Simulation summary

Q: What does LAK on r²SCAN geometries give for an In atom (bonded to 4 O and 1 H; to 5 O without the defect; 1.90 Å from the defect) at interstitial H (charge -1; as H on metal; nearest metals In at 1.8 Å, In at 1.9 Å, Ga at 3.1 Å, Ga at 3.2 Å and Zn at 3.4 Å) in glassy InGaZnO4 (remark: such values missed their lab check, which had only other elements; a learned potential made the glass; usually not the lowest form at this charge; includes a lasting rearrangement of the glass)?
A: The quadrupole coupling C_Q of ¹¹⁵In is 197 MHz.